formula, space group, case, method, remark, result
ordered Sn₀.₂₅Ge₀.₇₅, No. 148, -, r2SCAN, -, D(E) averaged from about 0.2 eV below to about 0.2 eV above EF 0.197 states/eV per atom
TiMnO₄, No. 66, "neutral missing oxygen atom (next to 1 Mn and 2 Ti), 36-atom cell", r2SCAN, -, average outward displacement of the defect's nearest neighbors 0.229 Å; displacement d_max of the most displaced host atom 0.321 Å
Y₃Ge₂Si₂(001) surface, No. 12, 13.4 Å film, r2SCAN+SOC, -, D(E) averaged from about 0.2 eV below to about 0.2 eV above EF 0.404 states/eV per atom
Rh₅Pt, No. 123, -, MS0, doubtful: it includes the strain energy of another functional's geometry, formation enthalpy -0.01 eV/atom
ScHf2NbCo8, R3m, -, r2SCAN, -, length of lattice vector a 4.778 Å; c 23.44 Å
WRh₅, No. 189, -, MACE-MPA-0 (machine-learned potential), -, minimum optical phonon frequency ω_min at the Γ point (imaginary modes negative) 106.6 cm^-1
ScB2C, Pmma, "N substituting for C, 1 in 8", r2SCAN+rVV10, -, D(E) averaged from about 0.4 eV below to about 0.4 eV above EF 0.229 states/eV per atom
V₂Al₃(001) surface, No. 213, 10.0 Å film, HSE06, doubtful: it includes the strain energy of another functional's geometry, surface energy 1.78 J m⁻²